Simulation summary

When Y2ZrAl6 (space group P6/mmm) is calculated with r2SCAN, the density is 4.016 g/cm³, the mean distance to the nearest neighbour is 2.748 Å, the lattice constant a is 7.793 Å, the lattice constant c is 3.387 Å and the mean distance from the Y site to its 14 nearest neighbours is 3.152 Å.
When MoIr (space group Amm2) is calculated with r2SCAN, the density is 16.12 g/cm³, the mean distance to the nearest neighbour is 2.701 Å, the lattice constant a is 3.895 Å, the lattice constant b is 7.763 Å, the lattice constant c is 7.852 Å and the mean distance from the Ir site to its 12 nearest neighbours is 2.758 Å.
When CdSb2 (space group I4122) is calculated with r2SCAN, the density is 6.137 g/cm³, the mean distance to the nearest neighbour is 2.865 Å, the lattice constant a is 8.712 Å, the lattice constant c is 5.076 Å and the mean distance from the Sb site to its 4 nearest neighbours is 2.878 Å.
We ran r2SCAN on perovskite KZnF3 (space group Pm-3m) (-1.5% equibiaxial strain in (001)) and found that its density is 4.112 g/cm³, its mean distance to the nearest neighbour is 2.171 Å, its shortest distance from Zn to its first shell of neighbours is 1.995 Å, its longest distance from Zn to its first shell of neighbours is 2.049 Å and its strain normal to the (001) plane is 1.156 %. When unstrained KZnF3 (perovskite, Pm-3m) is measured, the density is 4.02 g/cm³.
When W4CuAgAl6 (space group C2/m) is calculated with r2SCAN, the density is 9.945 g/cm³, the mean distance to the nearest neighbour is 2.665 Å, the lattice constant a is 7.977 Å, the lattice constant b is 7.264 Å, the lattice constant c is 6.462 Å and the β of the conventional cell is 107.6 °.
We ran PBEsol on YIn (space group Cmcm) and found that its density is 6.354 g/cm³, its mean distance to the nearest neighbour is 3.059 Å, its lattice constant a is 3.903 Å, its lattice constant b is 11.79 Å, its lattice constant c is 4.627 Å and its mean distance from the In site to its 2 nearest neighbours is 2.969 Å.
When PtAu2Zn (space group P4mm) is calculated with r2SCAN, the density is 17.08 g/cm³, the mean distance to the nearest neighbour is 2.712 Å, the lattice constant a is 2.886 Å, the lattice constant c is 7.638 Å and the mean distance from the Pt site to its 12 nearest neighbours is 2.792 Å.
We ran r2SCAN on Lu2AlGaW2O12 (space group P-3) and found that its density is 8.309 g/cm³, its mean distance to the nearest neighbour is 1.894 Å, its lattice constant a is 5.189 Å, its lattice constant c is 8.624 Å and its mean distance from the Lu site to its 6 nearest neighbours is 2.245 Å.
We ran r2SCAN on Ru2RhCo (space group P2/m) and found that its density is 11.80 g/cm³, its mean distance to the nearest neighbour is 2.619 Å, its lattice constant a is 4.527 Å, its lattice constant b is 2.635 Å, its lattice constant c is 4.550 Å and its β of the conventional cell is 109.3 °.
We ran PBEsol on Ge2SeS2 (space group Cc) and found that its density is 3.253 g/cm³, its mean distance to the nearest neighbour is 2.285 Å, its lattice constant a is 7.245 Å, its lattice constant b is 15.16 Å, its lattice constant c is 6.043 Å and its β of the conventional cell is 117.5 °.
When Pb4CdTe5 (space group R-3m) is calculated with PBEsol, the density is 8.188 g/cm³, the mean distance to the nearest neighbour is 3.157 Å, the lattice constant a is 4.496 Å, the lattice constant c is 54.88 Å and the mean distance from the Te site to its 6 nearest neighbours is 3.177 Å.
When CsMgI3 (space group P63/mmc) is calculated with r2SCAN, the density is 4.256 g/cm³, the mean distance to the nearest neighbour is 3.170 Å, the lattice constant a is 8.298 Å, the lattice constant c is 7.039 Å and the mean distance from the I site to its 2 nearest neighbours is 2.925 Å.